| Formula | System | Theory | Remark | Thermochemical reaction threshold ΔE(0 K) [eV] |
|---|---|---|---|---|
| neutral loss of CO on electron ionization of gaseous Cr(CO)4(N2) (products: Cr(CO)3(N2)⁺ + CO + 2 e⁻) | - | ωB97M-V//ωB97X-D3(BJ) | far from the other functionals | 7.39 |
| gas-phase dissociative ionization e⁻ + InCl2(iPr-amd) → InCl2 + iPr-amd⁺ (rearranged) + 2 e⁻ | iPr-amd: N,N'-diisopropylacetamidinato | PBE0-D3(BJ)//ωB97X-D3(BJ) | not checked against measurements | 9.11 |
| gas-phase dissociative electron attachment e⁻ + GeCl2(NMe2) → GeCl(NMe2)⁻ + Cl | - | CCSD(T)//ωB97X-D3(BJ) | not checked against measurements | 1.37 |
| the gas-phase dissociative electron attachment e⁻ + ZnMe(NC4H8) → ZnMe⁻ + NC4H8 | ligand: pyrrolidino | CCSD(T)//ωB97X-D3(BJ) | not checked against measurements | 2.33 |
| gas-phase dissociative ionization e⁻ + Sc(NHMe)3 → Sc(NHMe)2 + NHMe⁺ (rearranged) + 2 e⁻ | - | B2GP-PLYP-D3(BJ)//ωB97X-D3(BJ) | not checked against measurements | 9.98 |
| gas-phase dissociative ionization e⁻ + Te(tBu)Cl → TeCl⁺ + tBu + 2 e⁻ | - | ωB97M-V//ωB97X-D3(BJ) | not checked against measurements | 10.94 |
| gas-phase dissociative electron attachment e⁻ + CoCp(OH2) → Co(OH2) + Cp⁻ | - | CCSD(T)//ωB97X-D3(BJ) | not checked against measurements; some of this molecule's thresholds have a large triples correction | 1.89 |
| the gas-phase dissociative ionization e⁻ + Nb(NMe2) → Nb + NMe2⁺ (rearranged) + 2 e⁻ | - | B2GP-PLYP-D3(BJ)//ωB97X-D3(BJ) | not checked against measurements | 9.32 |
| gas-phase dissociative electron attachment e⁻ + SbCl2(NHtBu) → SbCl(NHtBu) + Cl⁻ | - | ωB97M-V//ωB97X-D3(BJ) | not checked against measurements | -0.09 |
| the gas-phase ion-pair formation e⁻ + MoCl5(NiPr2) → MoCl5⁻ + NiPr2⁺ (rearranged) + e⁻ | - | B2GP-PLYP-D3(BJ)//ωB97X-D3(BJ) | not checked against measurements | 1.79 |
| gas-phase dissociative ionization e⁻ + MnCp(CO)(NH3) → MnCp(NH3) + CO⁺ + 2 e⁻ | - | ωB97M-V//ωB97X-D3(BJ) | not checked against measurements; a ground state's spin is unsure | 14.83 |
| reaction Cr(C6H6)(CO)3(g) + e⁻ → Cr(CO)3(g) + C6H6⁺(g) + 2e⁻ | - | B2GP-PLYP-D3(BJ)//ωB97X-D3(BJ) | not checked against measurements; the double hybrid and the other functionals disagree; a ground state's spin is unsure | 13.68 |
| gas-phase dissociative ionization e⁻ + CrO2(NEtMe)2 → CrO2(NEtMe) + NEtMe⁺ (rearranged) + 2 e⁻ | - | PBE0-D3(BJ)//ωB97X-D3(BJ) | not checked against measurements; the double hybrid and the other functionals disagree | 7.50 |
| [M − Cl]⁻ channel of gas-phase DEA to M = YCl3(py), yielding YCl2(py)⁻ | py: pyridine | B2GP-PLYP-D3(BJ)//ωB97X-D3(BJ) | not checked against measurements | 3.30 |
| the gas-phase dissociative ionization e⁻ + SiMe(NMe2)3 → SiMe(NMe2)2 + NMe2⁺ (rearranged) + 2 e⁻ | - | ωB97M-V//ωB97X-D3(BJ) | not checked against measurements | 10.03 |
| the gas-phase ion-pair formation e⁻ + CoCp(CO)(py) → CoCp(CO)⁻ + pyridine⁺ + e⁻ | py: pyridine | r²SCAN-D4//ωB97X-D3(BJ) | not checked against measurements; a ground state's spin is unsure | 8.42 |
| gas-phase dissociative ionization e⁻ + YEt2(NH2) → YEt(NH2) + C2H5⁺ + 2 e⁻ | - | ωB97M-V//ωB97X-D3(BJ) | not checked against measurements | 10.80 |
| gas-phase dissociative electron attachment e⁻ + SiCpH3 → SiCpH2⁻ + H | - | PBE0-D3(BJ)//ωB97X-D3(BJ) | not checked against measurements | 2.18 |
| the gas-phase ion-pair formation e⁻ + MoO(NMe2) → MoO⁻ + NMe2⁺ (rearranged) + e⁻ | - | CCSD(T)//ωB97X-D3(BJ) | not checked against measurements; some of this molecule's thresholds have a large triples correction; a ground state's spin is unsure | 8.23 |
| gas-phase ion-pair formation e⁻ + YH(NMe2)2 → Y(NMe2)2⁺ + H⁻ + e⁻ | - | PBE0-D3(BJ)//ωB97X-D3(BJ) | not checked against measurements | 7.50 |
| the gas-phase dissociative electron attachment e⁻ + CoCp(CO)(SMe2) → CoCp(CO)⁻ + Me2S | - | ωB97M-V//ωB97X-D3(BJ) | not checked against measurements; the double hybrid and the other functionals disagree; a ground state's spin is unsure; spin-contaminated | -0.24 |
| gas-phase dissociative electron attachment e⁻ + SnH3(NHtBu) → SnH3 + NHtBu⁻ | - | CCSD(T)//ωB97X-D3(BJ) | not checked against measurements | 2.15 |
| gas-phase dissociative ionization e⁻ + Nb(O)HEt2 → Nb(O)HEt⁺ + C2H5 + 2 e⁻ | - | ωB97M-V//ωB97X-D3(BJ) | not checked against measurements | 9.96 |
| gas-phase dissociative ionization e⁻ + SnCl3(OEt) → SnCl3 + OEt⁺ (rearranged) + 2 e⁻ | - | CCSD(T)//ωB97X-D3(BJ) | not checked against measurements | 9.56 |